Calculated properties

Compound  Space group  Theory  Absorption of a small sphere in water (400 to 700 nm) [μm²/μm³]  Absorption of a small sphere in water (700 to 1350 nm) [μm²/μm³]
MnAl5  P-62m  DFT (r2SCAN)  7.1  1.9